First-principles data

rev-vdW-DF2//r2SCAN+rVV10 gives the reaction O-H* + Hf(NMe2)4 → O-Hf(NMe2)3* + HNMe2 (Hf(NMe2)4 = tetrakis(dimethylamido)hafnium) at a full inhibitor layer of butyl(dimethylamino)dimethylsilane (bound by SiMe2(nBu)(NMe2) + H* → SiC6H15* + C2H7N; 2.5 per nm²), less one molecule per cell, on amorphous HfO2 with 6.7 OH per nm² (1.19 nm² cell) (remark: not checked against measurements; one patch of a glass that a learned potential made) a transition-state energy (relative to the separated reactants) of -0.37 eV, an activation barrier (from the adsorbed state) of 0.05 eV, a shift of the transition-state energy by the inhibitor (inhibited less uninhibited surface, each at its best site) of 1.30 eV, a reaction energy (from the separated reactants to the adsorbed products) of -1.15 eV and a reaction energy (from the separated reactants to the separated products) of -1.07 eV.